| Formula | Case | Method | Remark | E_ads of the reactant (negative if bound) [eV] | Energy of the separated products relative to the separated reactants [eV] | Energy of the adsorbed products relative to the separated reactants [eV] | Desorption energy E_des of the volatile product [eV] |
|---|---|---|---|---|---|---|---|
| Si(111):H (1 H per top Si) | etch step (*Si)SiHF2 + HCl(g) → *SiH + SiHClF2(g) (HCl breaking the last Si-Si back bond), periodic slab with a lateral area of 1.15 nm² | rev-vdW-DF2//r2SCAN+rVV10 | not checked against measurements | -0.20 | -0.74 | -0.93 | 0.19 |